Computed values

With r2SCAN+rVV10, we obtain for monoclinic ordered SnTe0.25Se0.75 (Pm) a magnetization M of 0.00 Bohr magnetons per atom.

With r²SCAN, we obtain for rhombohedral BeO3Zr (R-3c) a magnetization M of 0.00 Bohr magnetons per atom.

Calculations on hexagonal B2Ni3W3 (P-62m) with r²SCAN yield a magnetization M of 0.00 Bohr magnetons per atom.

With HSE, we obtain for hexagonal Ba5Nb2O9 (P63/mmc) a magnetization M of 0.00 Bohr magnetons per atom.

With r2SCAN+rVV10, we obtain for cubic ordered InSb0.25As0.75 (P-43m) a magnetization M of 0.00 Bohr magnetons per atom.

Calculations on cubic Ru2ScZr (Fm-3m) with r²SCAN yield a magnetization M of 0.00 Bohr magnetons per atom.

With HSE, we obtain for RhIr3S6 (P-1) a magnetization M of 0.00 Bohr magnetons per atom.

With r2SCANh, we obtain for orthorhombic BeBi2O4 (Fddd) a magnetization M of 0.00 Bohr magnetons per atom.